Crystal & Symmetry & System & Theory & Remark & Result \\
\hline
bare Co(0001) substrate & - & ordered monolayer of the carboxylic acid C11H5F17O2 (R-COOH → RCOO* + ½ H2, R = 1H,1H,2H,2H-perfluorodecyl), grafting density 2.72 molecules/nm², 1 per simulation cell & r2SCAN+rVV10 on rev-vdW-DF2 geometries & not checked against measurements & average reaction energy per adsorbate (uncoated surface and gas as reference, negative = favourable) -1.70 eV; work function of the bare surface 5.11 eV \\
adsorbate-free Cu(100) & - & O atom (bonded to 2 O) of intact adsorbed O3, adsorption density 0.99 nm⁻² & PBEsol ΔSCF on r2SCAN+rVV10 geometries & at best metastable, as a reacted form is lower & O 1s binding energy (referenced to the Fermi level, calibrated to one measured line) 532.37 eV \\
adsorbate-free Ta(110) & - & O atom (bonded to 3 Ta of the surface) of adsorbed atomic O, adsorption density 0.81 nm⁻² & PBEsol ΔSCF on r2SCAN+rVV10 geometries & - & O 1s binding energy (referenced to the Fermi level, calibrated to one measured line) 530.81 eV \\
hydroxylated α-cristobalite SiO$_{2}$(101) with 4.9 single silanols per nm² & - & reaction O-Ni(C5H5)* + H2O + H2O → O-Ni(OH)* + CpH + H2O (co-reactant's ligand exchange; following O-H* + NiCp2 → O-Ni(C5H5)* + CpH; the grafted Ni is bonded to one O of the surface), 1.63 nm² surface cell & transition-state theory on r2SCAN+rVV10 & this method missed its lab check on barriers; a higher saddle may lie on the way; a spin crossing wasn't calculated; the path was followed in a higher electronic state; the products lie above the transition state & lg(k/s⁻¹), adsorbed state → TS, at 100 °C -10.7; lg(k/s⁻¹), adsorbed state → TS, at 200 °C -6.0; lg(k/s⁻¹), adsorbed state → TS, at 300 °C -2.9; lg(k/s⁻¹), adsorbed state → TS, at 400 °C -0.7 \\
CC(O)CHCO_ads on rhodium (100) & - & - & rev-vdW-DF2 & - & q$_{Bader}$(ads) -1.01 e; Δφ on adsorption at 1.16 nm² per adsorbate 0.35 eV; highest-frequency harmonic mode of the adsorbate 3078 cm^-1 \\
bare Ir(111) substrate & - & ordered monolayer of the thiol C11H24OS (R-SH → RS* + ½ H2, R = 11-hydroxyundecyl), grafting density 4.49 molecules/nm², 2 per simulation cell & BEEF-vdW on rev-vdW-DF2 geometries & not checked against measurements & work function of the bare surface 5.72 eV \\
monoclinic zirconia & P2$_{1}$/c & C$_{\mathrm{O}}$-La$_{\mathrm{Zr}}$ pair, charge 0, spin 1/2, on the O site with 4 Zr at a mean 2.21 Å, about C1 symmetry, nucleus: La with 6 O at 2.25 to 2.46 Å and 1 C at 2.57 Å, part of the defect, 2.57 Å from the atom with the most spin & DD-PBE0 on HSE06 geometries & the isotropic part lacks core polarization & A$_{iso}$(¹³⁹La) 4.40 MHz; anisotropic ¹³⁹La hyperfine coupling constant b (A∥ = a + 2b) 16.9 MHz \\
CH3Cl adsorbed on Al-terminated D023-ZrAl3(110) & - & - & rev-vdW-DF2 & - & ΔE$_{ZPE}$ upon adsorption 0.02 eV; q$_{Bader}$(ads) -0.07 e; Δφ on adsorption at 1.47 nm² per adsorbate -0.40 eV; highest-frequency harmonic mode of the adsorbate 3092 cm^-1 \\
amorphous In-Ga mixed oxide with a molar In-to-Ga ratio of 2:1 & - & In atom (bonded to 5 O; 3.68 Å from the defect) at an O vacancy (charge +2; the missing O was bonded to 4 In; nearest metals In at 2.2 Å, In at 2.3 Å, In at 2.3 Å, In at 2.5 Å and In at 3.6 Å) & HSE06 on r2SCAN geometries & such values missed their lab check, which had only other elements; a learned potential made the glass; the sign means little, as η is near 1 & indium-115 quadrupolar coupling C_Q -248 MHz \\
otherwise H-passivated 3C-SiC(001)-2×1 & - & reaction CH3* + H* → CH4(g) (recombinative desorption) at the two atoms of one dimer (Si-CH3 and Si-H), 1.52 nm² surface cell & HSE06-D3(BJ)//r2SCAN+rVV10 & r2SCAN+rVV10 missed its lab check on barriers; a higher saddle may lie on the way; other bonds change too & E$_{act}$ 3.63 eV; barrier for the back reaction of the adsorbed products 0.89 eV \\
fluorinated monoclinic HfO$_{2}$(-111) surface with 18.3 F atoms per nm² & - & one impact of a neutral 50 eV Kr atom, normally incident, aimed 1.14 Å from F at height 1.0 Å and 1.30 Å from Hf at depth 0.5 Å, substrate temperature 0 K, depths relative to the highest substrate atom, negative above it & r2SCAN molecular dynamics & one trajectory, not a mean & slab KE at t = 316.2 fs 16.20 eV; slab KE at t = 522.7 fs 11.43 eV \\
bare bixbyite Y2O3(111) & - & C atom (in C2H5O; bonded to 3 H and C) of reacted EtOH (split into C2H5O (on Y) and H (on O)), coverage 0.52 per nm² & r2SCAN+rVV10 & other products may be lower & min. C-H bond distance 1.09 Å; d$_{max}$(C–H) 1.10 Å; C–C bond length 1.52 Å; z coordinate relative to the highest non-hydrogen atom of the slab without adsorbate 1.9 Å \\
anatase TiO2 & I41/amd & Ge on Ti's site, net spin 1 μB at charge +1 and 0 μB at charge 0 & DD-r2SCAN & such values missed their lab check & effective vibrational quantum ħΩ at charge +1 along the generalized coordinate Q between charge states +1 and 0 39 meV; lattice relaxation energy in charge state 0, starting from the relaxed structure of charge state +1 1.51 eV; Huang–Rhys factor S for relaxation in charge state 0 from the geometry of charge state +1 30; effective vibrational quantum ħΩ at charge 0 along the generalized coordinate Q between charge states +1 and 0 47 meV; full width at half maximum of the emission band at 0 K for electron capture at charge +1 0.65 eV \\
amorphous In-Ga mixed oxide with a molar In-to-Ga ratio of 1:2 & - & O atom (bonded to 2 In and 1 Ga; 3.76 Å from the defect) at interstitial H (charge -1; as H on metal; nearest metals Ga at 1.8 Å, In at 2.1 Å, In at 2.4 Å, In at 3.3 Å and Ga at 3.5 Å) & r2SCAN & not checked against measurements; a learned potential made the glass; usually not the lowest form at this charge; includes a lasting rearrangement of the glass; without the cell's charged background, about 0.2 eV higher per unit of positive charge; with the core hole its sign may differ & O 1s binding energy shift without final-state effects, relative to the O average in the defect-free film -0.42 eV; defect-induced initial-state shift in the O 1s binding energy of the same atom -0.38 eV \\
hexagonal tungsten carbide & P-6m2 & point defect Be$_{\mathrm{i}}$ & PBEsol on r2SCAN geometries & not checked against measurements & dissolution energy of Be, referenced to bulk Be 0.73 eV \\
amorphous Ga2O3 & - & O atom (neighbours Ga at 1.81 Å (which has 4 O), Ga at 1.83 Å (4 O), Ga at 1.90 Å (3 O); 3.01 Å from the defect) at an O vacancy with one H 2.6 Å away (charge -1; as H on metal; the missing O was bonded to 4 Ga; the metals nearest to the vacant site are Ga at 1.5 Å, Ga at 1.8 Å, Ga at 2.3 Å, Ga at 2.3 Å and Ga at 3.3 Å) & LAK on r2SCAN geometries & such values missed their lab check; a learned potential made the glass; metals trap two of the electrons & oxygen-17 quadrupolar coupling C_Q 5.30 MHz; electric field gradient asymmetry parameter 0.21 \\
polar Pca2₁ phase of HfO$_{2}$ with 6.25 cat.% Mg and compensating vacancies on 3.12% of O sites & - & ε$_{xx}$ = ε$_{yy}$ = -2% referred to the polar phase's (001) plane, this phase's own lowest-energy orientation, one SQS realization, Hf$_{30}$Mg$_{2}$O$_{62}$ & r2SCAN+rVV10 & not checked against measurements & total energy difference with respect to the Pca2_1 ferroelectric film -26.3 meV per formula unit \\
amorphous In-Ga-Zn oxide (In:Ga:Zn = 5:1:3) & - & In atom (bonded to 5 O; 3.19 Å from the defect) at an O vacancy holding one H (charge -1; as H on metal; the missing O was bonded to 3 In and 1 Zn; nearest metals In at 2.0 Å, In at 2.0 Å, Zn at 2.3 Å, In at 2.5 Å and In at 3.7 Å) & HSE06 on r2SCAN geometries & such values missed their lab check, which had only other elements; a learned potential made the glass; it may ionize in a larger cell; metals trap two of the electrons, and in HSE06 such forms are almost never as stable as charge +1 & indium-115 quadrupolar coupling C_Q 259 MHz \\
cubic BAs & F-43m & Ge migration by the vacancy mechanism, path: the lowest for long-range travel, on B's site, paired with a vacancy of B, charge -2 & r2SCAN & not checked against measurements & E$_{m}$ 3.82 eV; activation volume for migration (positive when the barrier increases with pressure) 3.0 Å³; rate of change of the diffusion barrier with equibiaxial tensile strain in the (001) plane, lowest value over orientations -114 meV/%; biaxial strain sensitivity of the activation energy for migration, (001) plane, tension positive, signed maximum over orientations 62 meV/%; lower limit over orientations of the slope of hopping barrier versus tensile strain, uniaxial loading along [110] -65 meV/%; (∂E$_{m}$/∂ε)_max over orientations, uniaxial stress along [110], tension positive 53 meV/% \\
w-aluminum nitride & - & Be$_{\mathrm{Al}}$-Be$_{\mathrm{Al}}$ pair, charge-state-specific ground-state geometry & HSE06 & not checked against measurements & ΔE^f (q = -1, E$_{F}$ = E$_{v}$, hydrostatic, ΔV/V$_{0}$ = -1.5%) -126 meV; ΔE^f (q = -1, E$_{F}$ = E$_{v}$, hydrostatic, ΔV/V$_{0}$ = +1.5%) 112 meV; formation energy at -2% (001) biaxial strain relative to the unstrained crystal, charge state -1, Fermi level at the valence band maximum -180 meV; formation energy at +2% (001) biaxial strain relative to the unstrained crystal, charge state -1, Fermi level at the valence band maximum 109 meV; change in defect formation energy at -1% strain under uniaxial stress along [100] for charge state -1, most favorable orientation, Fermi level at the VBM -25 meV; change in defect formation energy at +1% strain under uniaxial stress along [100] for charge state -1, most favorable orientation, Fermi level at the VBM 20 meV \\
rocksalt magnesium oxide & - & Al$_{\mathrm{Mg}}$-Sc$_{\mathrm{Mg}}$ pair, charge +1, spin 1/2, about C2v symmetry, nucleus: O with 5 Mg at 2.03 to 2.12 Å and 1 Sc at 2.20 Å, 2.2 Å from the atom with the most spin, mean of 2 alike & PBEsol on HSE06 geometries & - & isotropic ¹⁷O HFCC -26.8 MHz; ¹⁷O dipolar hyperfine coupling T (A∥ = a$_{iso}$ + 2T) -2.92 MHz; ¹⁷O quadrupolar coupling constant C$_{Q}$ -0.27 MHz; Voronoi spin population of the atom 0.030 electrons \\
Al(N(CH3)2)2(iPr-amd) adsorbed on Al/Cu-terminated η2-CuAl(001) (axes b < c < a) & - & iPr-amd: N,N'-diisopropylacetamidinate & rev-vdW-DF2 & this method missed its lab check on binding energies & harmonic free energy of adsorption at 10 Pa and 200 °C -0.74 eV; harmonic free energy of adsorption at 10 Pa and 300 °C -0.38 eV; harmonic free energy of adsorption at 10 Pa and 400 °C -0.02 eV \\
gaseous NO3 & - & name: the neutral radical of the nitrato ligand & binary-encounter-Bethe (BEB) theory on Hartree-Fock orbitals with an ωB97M-V threshold & not checked against measurements; its ionization threshold is unsure & electron-impact TICS at 15 eV 0.103 Å² \\
reaction Ru(EtCp)(dmpd)* → Ru(EtCp)* + dmpd* on Ru(10-15) precovered with 5.9 NH per nm² & - & 1.69 nm² cell, dmpd: 2,4-dimethylpentadienyl & rev-vdW-DF2 & this method missed its lab check on clean surfaces' barriers; the layer rearranges into a higher form than its reference, and a lower one may exist; the search may have missed a lower arrangement of the layer & forward activation barrier from the adsorbed reactant 0.76 eV; transition-state energy referenced to the vapor-phase reactant -1.28 eV \\
rutile germanium dioxide & - & point defect Fe$_{\mathrm{i}}$, lowest-energy state along the hop path & r2SCAN & the supercell may bias an open shell's anisotropy; not checked against measurements & algebraically smallest eigenvalue of P$_{ij}$, the elastic dipole tensor, in the +2 charge state with E$_{F}$ at the valence-band edge (positive if the crystal expands) 9.6 eV; middle eigenvalue of the elastic dipole tensor, charge state +2, E$_{F}$ at the valence band maximum (positive for lattice expansion) 14.1 eV; elastic dipole tensor, max. principal value (q = +2, E$_{F}$ at VBM, > 0 for expansion) 32.4 eV \\
wurtzite gallium nitride & - & Sc$_{\mathrm{Ga}}$-F$_{\mathrm{i}}$ pair, charge 0, spin 1/2, about Cs symmetry, nucleus: Ga with 4 N at 1.94 to 1.95 Å, 4.15 Å from the atom with the most spin, mean of 2 alike & PBEsol on HSE06 geometries & this charge is never the stable one; the isotropic part lacks core polarization & isotropic hyperfine parameter a(⁶⁹Ga) -2.25 MHz; b(⁶⁹Ga) (axial hf term, A∥ = a + 2b) 2.26 MHz \\
zinc-blende GaAs & F-43m & Os on Ga's site, net spin 0 μB at charge +1 and 1 μB at charge 0 & r2SCAN & - & mass-weighted structural difference ΔQ = (Σ m$_{i}$ ΔR_i²)^½ between charge states +1 and 0 2.33 amu^½ Å; max. atomic displacement, +1/0 0.11 Å \\
N$_{2}$H$_{4}$(ad) → NH$_{2}$NH(ad) + H(ad) on EtCp/Mo(110) (EtCp precoverage 2.3 × 10¹⁴ cm⁻²) & - & surface cell area 1.75 nm² & rev-vdW-DF2 & not checked against measurements & reaction energy with each species adsorbed separately -1.28 eV \\
amorphous In-Zn oxide (In:Zn = 2:1) & - & O atom (bonded to 4 In at 2.13 to 2.23 Å), defect-free, quenched sample 5 & r2SCAN & such values missed their lab check; a learned potential made the glass & oxygen-17 quadrupolar coupling C_Q -2.24 MHz; electric field gradient asymmetry parameter 0.33 \\
the reaction SiH3CH3* → CH3* + SiH3* on Si-terminated tetragonal WSi2(112) precovered with 12.9 O per nm² & - & 1.24 nm² cell & r2SCAN+rVV10//rev-vdW-DF2 & the same calculation in rev-vdW-DF2 missed its lab check on clean surfaces' barriers; the surface itself rearranges; the layer rearranges into a higher form than its reference, and a lower one may exist; may include a further rebuilding of the surface & forward activation barrier from the adsorbed reactant 3.42 eV; reverse reaction barrier with respect to separately adsorbed products 3.31 eV; transition-state energy referenced to the vapor-phase reactant 2.79 eV \\
initially bare TiN(100), after adding 8.4 Cl per nm² & - & one impact of a neutral 50 eV Ar atom, along the surface normal, aimed 0.1 Å off the outermost atom (Cl), line of flight 0.10 Å from Cl located 2.2 Å above the top and 0.10 Å from Ti at the top, substrate at 0 K & r2SCAN molecular dynamics & not checked against measurements; one trajectory, not a mean & kinetic energy of the scattered Ar 1.53 eV; percentage of initial kinetic energy retained by the reflected argon 3.1 %; angle of reflection θ$_{r}$ of Ar relative to the normal 34 °; total scattering angle of reflected Ar with respect to the incident beam direction 146 °; energy along the normal that the Cl ejected from the front lacks to escape 0.30 eV; lateral kinetic energy of the Cl ejected from the front (as it comes clear) 0.24 eV \\
atomic hydrogen on the aluminum/scandium-terminated (111) face of Al$_{3}$Sc precovered with scandium at 6.9 atoms/nm² & - & surface cell area 1.16 nm² & rev-vdW-DF2 & the program warned about an electronic state & d$_{min}$(H–Sc), adsorbate H to surface Sc 2.07 Å \\